Computed values

In2GeSe4(201) surface in C2/m
functional: r²SCAN+rVV10
surface energy γ: 0.3 J m-2

Li5SbSe(110) surface in I41md
functional: r²SCAN
surface energy γ: 0.5 J m-2